Computed values

## diamond cubic Si, Sc_i center, charge +2, spin 1/2, about C3v symmetry, nucleus: Sc with 10 Si at 2.49 to 2.83 Å, part of the defect and with the most spin
DD-PBE0 on HSE06 geometries results
local spin population from Voronoi analysis: 0.290 electrons